Formula; Space group; System; lab value; Functional; Remark; Result
SrTiO3; Pm; V substituting for Ti, 1 in 6; undoped SrTiO3 (cubic perovskite, Pm-3m): band gap 3.2 eV; HSE03; doubtful; calculated widest DOS gap near the Fermi level EF 1.687 eV
CdI2-type CoO2; -; sheet, 2-layer stack; -; LDA; -; magnetic moment per atom 0.29 μB per atom
HfVS4; #10; sheet, 1-layer slab; -; LDA; -; "mean density of states in a window of roughly ±0.2 eV centred on EF 0.593 states/eV per atom; spin polarization P close to the Fermi level 54.74 %; largest atomic spin magnetic moment 0.765 μB"
ZrPt2Se6; #164; I_Se (site 2 of 3), substitution level 1/24; -; rev-vdW-DF2; doubtful: the reference from which the result counts may be unsound; energy of substitution 0.49 eV